Formula, Symmetry, System, Method, Remark, Result
clean (100) surface of silicon with p(2×2) ordering of buckled dimers, -, "N atom (in NH2; bonded to 2 H, and to Si of the surface; one of 2 alike) of reacted N2H4 (split into 2 × NH2 (on Si)), surface coverage 0.85 nm⁻²", r²SCAN ΔSCF on r²SCAN+rVV10 geometries, not checked against measurements; other products may be lower, "N 1s XPS chemical shift referenced to the N atom bonded to N and 2 H in the free N2H4 molecule -2.70 eV; initial-state N 1s binding energy shift with respect to N bound to 2 H and another N in gaseous N2H4 0.08 eV; relaxation contribution to the N 1s chemical shift, referenced to nitrogen bonded to 2 H and one N in the free N2H4 molecule -2.78 eV"
Si3N4-on-silicon system with (001) substrate orientation, -, N atom (bonded to 3 Si at 1.78 to 1.84 Å; 2.4 Å from the defect's centre; 2.5 Å into the amorphous Si3N4 from the interface) at an N vacancy (charge -1; 3.3 Å into the amorphous Si3N4 from the interface) in a stack, HSE06 ΔSCF, atoms' shifts narrowly missed their lab check; one small model of the interface, nitrogen 1s binding energy minus its average over the interior of the amorphous Si3N4 lacking the defect -0.55 eV
(101)-oriented α-cristobalite SiO2 with a single-silanol surface concentration of 4.9 × 10¹⁴ cm⁻², -, "N atom (in a molecule with no bond to the surface; bonded to 2 C and Si; accepting an H bond from O) of intact adsorbed trimethyl(pyrrolidino)silane, surface coverage 0.61 nm⁻²", HSE06 ΔSCF on r²SCAN+rVV10 geometries, not checked against measurements, core-level N 1s binding-energy shift (relative to N bonded to 2 C and Si in gaseous SiMe3(NC4H8)) 0.80 eV
pristine MgO(100), -, "N atom (bonded to 2 H and C, and to Mg of the surface) of intact adsorbed aniline, surface coverage 0.71 nm⁻²", HSE06 ΔSCF on r²SCAN+rVV10 geometries, not checked against measurements, N 1s core-level shift with respect to N bound to 2 H and C in gaseous aniline -0.16 eV
"bare, unpassivated (-111) surface of the monoclinic polymorph of HfO2", -, "N atom (bonded to H and 2 Si, and to Hf of the surface) of intact adsorbed SiMe3(NHSiMe3), surface coverage 0.76 nm⁻²", HSE06 ΔSCF on r²SCAN+rVV10 geometries, "not checked against measurements; at best metastable, as a reacted form is lower", core-level N 1s binding-energy shift (relative to N bonded to H and 2 Si in gaseous SiMe3(NHSiMe3)) 0.66 eV
sinoite (Si2N2O), -, "O-site vacancy, charge +2, atom: N with 3 Si at 1.64 to 1.77 Å, 2.7 Å from the defect", r²SCAN ΔSCF, such values missed their lab check, "N 1s BE shift vs. pristine crystal 2.03 eV; initial-state component of the nitrogen 1s XPS chemical shift, referenced to the defect-free host 2.18 eV; screening contribution to the N 1s binding-energy shift with respect to the pristine crystal -0.15 eV"
pristine RuAl(110), -, "N atom (in C8H24N4Ta; bonded to 2 C and Ta, and to Ru of the surface; one of 2 alike) of reacted Ta(NMe2)5 (split into C8H24N4Ta (on Al and Ru), C2H5N (on Al and Ru) and H (on Ru)), surface coverage 1.00 nm⁻²", r²SCAN ΔSCF on r²SCAN+rVV10 geometries, not checked against measurements; other products may be lower, "N 1s binding energy shift relative to the average over inequivalent N atoms bonded to 2 C and Ta in gas-phase Ta(NMe2)5, with the work function of the adsorbate-free surface added 0.39 eV; initial-state part of the N 1s shift (relative to N bonded to 2 C and Ta in gaseous Ta(NMe2)5, the mean over its unlike such atoms, after adding the adsorbate-free surface's work function) 2.45 eV; final-state (screening) part of the N 1s shift (relative to N bonded to 2 C and Ta in gaseous Ta(NMe2)5, the mean over its unlike such atoms, after adding the adsorbate-free surface's work function) -2.06 eV"
beta-Si3N4, P63/m, "Sb on N's site, charge -2, on the N site with 3 Si at 1.73 to 1.74 Å, atom: N with 2 Si at 1.65 to 1.66 Å, 2.7 Å from the defect", PBEsol ΔSCF on r²SCAN geometries, such values missed their lab check, N 1s binding energy shift with respect to the corresponding site in the pristine bulk -3.13 eV; N 1s core-level binding energy shift relative to the average over N sites in the perfect crystal -3.03 eV
pristine ruthenium (0001) substrate, -, "N atom (bonded to 2 C and Zr) of intact adsorbed Zr(NMe2)4, surface coverage 0.99 nm⁻²", r²SCAN ΔSCF on r²SCAN+rVV10 geometries, "not checked against measurements; the hole is probably overscreened in this small cell; a charge-transfer final state, so the main line may lie higher", "N 1s binding energy plus the adsorbate-free surface's work function, minus the 1s binding energy of N bonded to 2 C and Zr in gas-phase Zr(NMe2)4 0.12 eV; final-state (screening) part of the N 1s shift (relative to N bonded to 2 C and Zr in gaseous Zr(NMe2)4, after adding the adsorbate-free surface's work function) -1.60 eV"
wurtzite GaN, -, "complex of a Mg-for-Ga substitution and H at an interstitial site, charge 0, atom: N with 1 H at 1.03 Å, 3 Ga at 2.02 to 2.03 Å and 1 Mg at 2.16 Å, 1.0 Å from the defect", HSE06 ΔSCF on r²SCAN geometries, such values missed their lab check, N 1s BE shift vs. pristine crystal 1.10 eV
"bare, unpassivated NiSi(010) (space group No. 62, Pnma setting, b shortest)", -, "N atom (bonded to N) of intact adsorbed N2, surface coverage 0.89 nm⁻²", PBEsol ΔSCF on r²SCAN+rVV10 geometries, "not checked against measurements; the thin slab distorts; the surface is metastable, as it has a lower form", "N 1s core-electron binding energy shift (ΔCEBE) from N-bound N in N2 vapor, vacuum-referenced by adding the adsorbate-free surface's work function -5.63 eV"
amorphous InGaZnO4 with 6.9 OH per nm², -, "N atom (bonded to 2 C and Si; accepting an H bond from O) of intact adsorbed SiMe2(NMe2)2, coverage 0.86 per nm²", HSE06 ΔSCF on r²SCAN+rVV10 geometries, "not checked against measurements; one small patch, and a learned potential made the glass; the surface is metastable, as it has a lower form; a bond of the surface opens", ΔEb(N 1s) vs. N bound to 2 C and one Si in gaseous (CH3)2Si[N(CH3)2]2 0.14 eV